DFT results

AuAgSr2O4 [C2/m, #12]
functional: r²SCAN
lattice constant a: 7.071 Å
lattice constant b: 9.837 Å
lattice constant c: 3.597 Å
density: 7.223 g/cm³
mean distance to the nearest neighbour: 2.156 Å
β of the conventional cell: 90.74 °

AlIn3AsSb3 [Pm, #6]
functional: MACE-MPA-0 (machine-learned potential)
bulk modulus: 45 GPa

BiFeLa3 [R3m, #160], +2% equibiaxial strain in (0001), other strain components zero
functional: HSE06
lowest optical phonon at the zone centre (negative if imaginary): -92.48 cm⁻¹

PbCdGePAs [P1, #1]
functional: vdW-DF2
volume: 29.1 Å³ per atom

sphalerite-type cadmium selenide, +2% axial strain along [110] at fixed cross-section
functional: MACE-MPA-0+D3(BJ) (machine-learned potential)
energy relative to the unstrained cell: 2.245 meV/atom
uniaxial stress, positive in tension: 1.228 GPa

GaCu2Zr [Fm-3m, #225], uniaxially strained by -2.25% along [111]
functional: SCAN+rVV10
density of states within about 0.2 eV of the Fermi level: 0.271 states/eV per atom
mean Fermi velocity: 8.110 10⁵ m/s
energy relative to the unstrained cell: 3.347 meV/atom
uniaxial stress, positive in tension: -4.637 GPa

Rh9TiTa2 [P-3m1, #164]
functional: r²SCAN
formation energy: -0.66 eV per atom

Al4S4TeSe [Imm2]
functional: PBEsol
remark: without LO-TO splitting
highest zone-center phonon: 488 cm⁻¹

CsLiPtF6 [P312]
functional: PBEsol
lowest optical phonon at the zone centre (negative if imaginary): 45.84 cm⁻¹
mean electronic relative permittivity: 2.271
long-wavelength refractive index (mean over directions): 1.507
birefringence (extraordinary less ordinary index): -0.014

Ag2Sr2SeTeF2 [P4mm, #99]
functional: HSE06
calculated band gap: 1.91 eV

PdRhY2 [Fm-3m, #225]
functional: vdW-DF3-opt2
formation energy: -0.90 eV per atom

NbScS4 [P2/c, #13]
functional: PBEsol
remark: doubtful: the gap is so narrow that the bands may be crossed or inverted
calculated band gap: 0.10 eV

Al6PdCa [P4/mmm, #123]
functional: r²SCAN
lowest optical phonon at the zone centre (negative if imaginary): 106.2 cm⁻¹

ZnW2O4 [Fd-3m, #227]
functional: r2SCAN+SOC
density of states within about 0.4 eV of the Fermi level: 0.387 states/eV per atom

BAl2P2As [P3m1, #156]
functional: HSE06
calculated band gap: 1.41 eV

MoNb2Zr3N6 [P3m1, #156]
functional: HSE06
volume: 11.0 Å³ per atom

HfK2Cl2I4 [C2/m, #12]
functional: HLE16
mean electronic relative permittivity: 3.042
long-wavelength refractive index (mean over directions): 1.744

HfSe [P4/nmm, #129]
functional: BEEF-vdW
volume: 20.9 Å³ per atom

D022 Ni3V [I4/mmm, #139], uniaxially strained by +1.6% along [001]
functional: HSE06
lowest optical phonon at the zone centre (negative if imaginary): 197.8 cm⁻¹

Na2GeN2 [I4/mmm, #139], (100) in-plane biaxial strain of -1.5%
functional: HSE06
lattice constant c: 12.31 Å
density: 3.016 g/cm³
mean distance to the nearest neighbour: 1.951 Å
shortest distance from Ge to its first shell of neighbours: 1.678 Å
longest distance from Ge to its first shell of neighbours: 1.678 Å
strain normal to the (100) plane: 0.696 %

ScCd2Ge [P4/mmm, #123]
functional: PET-OMat-S (machine-learned potential)
lowest optical phonon at the zone centre (negative if imaginary): 66.54 cm⁻¹

Ag2Si [R-3m, #166]
functional: MACE-MPA-0 (machine-learned potential)
bulk modulus: 82 GPa

TaTi3N [Pm-3m, #221]
functional: PBEsol
remark: without LO-TO splitting
highest zone-center phonon: 603 cm⁻¹

PtCa2O4 [Imma, #74]
functional: r²SCAN
electron effective mass: 1.06 electron masses